Th3Am2O9 in I-4m2; r²SCAN; shortest Am–O bond length: 2.28 Å; shortest Th–O bond length: 2.37 Å
AuGaCr4S8 in F-43m; r²SCAN; shortest Ga–S bond length: 2.32 Å; shortest Cr–S bond length: 2.36 Å; shortest Au–S bond length: 2.42 Å